First-principles data

| compound | space group | case | method | remark | result |
|---|---|---|---|---|---|
| rhombohedral TaSiC2 | #160 | neutral C antisite on the Si site, 28 atoms per supercell, pure elements as reference | optB88-vdW | doubtful: it includes the strain energy of another functional's geometry | defect formation energy 4.21 eV |
| γ-Ge3N4 | - | - | r²SCAN+D3(BJ)-ATM | - | volume 9.8 Å³/atom |
| rock-salt RbCl | Fm-3m | (001) surface, 9.8 Å film | PBE+D3(BJ) | doubtful: it includes the strain energy of another functional's geometry | surface energy 0.19 J/m2 |
| orthorhombic TaNb2N3 | #38 | W atom occupying a Ta lattice site, 1 out of 5 | DFT-PBEsol | - | density of states within about 0.4 eV of the Fermi level 0.092 states/eV per atom |
| B2 CoAl | Pm-3m | (110) surface, 6.0 Å film | DFT-PBE | - | density of states within about 0.2 eV of the Fermi level 0.871 states/eV per atom |
| monoclinic Si6ON7 | #6 | pair in the middle configuration | PET-OMat-S+D3(BJ) (machine-learned potential) | - | interaction energy of the pair (negative for attraction) 1.407 eV |
| trigonal In2GaN3 | #156 | neutral Ga monovacancy (site 1 of 2), simulation box of 36 atoms | rSCAN | - | net spin moment of the cell 2.943 μB; largest spin moment on one atom 0.494 μB |
| SrPbHfTiO6 | Pmmm | - | PBE+U | - | mean electron mass 0.71 m_e |
| monoclinic GaAl | #6 | Ge atom occupying an Al lattice site (next to 8 Al and 4 Ga), 1 out of 16 | DFT-PBEsol | doubtful | density of states within about 0.4 eV of the Fermi level 0.326 states/eV per atom |
| tetragonal K2TaNbO6 | #123 | neutral O monovacancy (next to 1 Nb and 1 Ta), simulation box of 30 atoms | DFT (LDA) | - | mean outward shift of the defect site's first shell of neighbours 0.070 Å; largest shift of a host atom 0.109 Å |
| SnPtSe4 | C2/m | sheet, 1 layer | PBE+D3(BJ) | - | ionization energy 5.42 eV |
| W2Ni3Si | P63/mmc | neutral W vacancy, 36-atom cell, from the pure elements | MACE-MPA-0 (machine-learned potential) | - | defect formation energy 2.65 eV |